compound, space group, method, remark, result, experiment
Sr₆ScGa(BO₃)₆, R3̄, DFT-HSE06, -, calculated energy band gap 6.73 eV, -
Fe15Pd, Pm-3m, r2SCAN + SOC, -, orbital moment μ_L of Pd for spins parallel to the a axis 0.043 μ_B, -
Mg3Pd2Au2, C2/m, DFT-r2SCAN, "metallic, and in good metals electrons carry most of the heat", B/G 3.00; compressional wave velocity 3.96 km/s; speed of sound (transverse waves) 1.90 km/s; average speed of sound 2.14 km/s; θ_D 250 K; minimum lattice contribution to the thermal conductivity 0.67 W/mK, -
Bi2O3, Pbcn, DFT-r2SCAN, -, B/G 1.36; compressional wave velocity 2.67 km/s; speed of sound (transverse waves) 1.63 km/s; average speed of sound 1.80 km/s; θ_D 205 K; minimum lattice contribution to the thermal conductivity 0.49 W/mK, "Bi2O3 (α, P21/c): Debye temperature 316 K"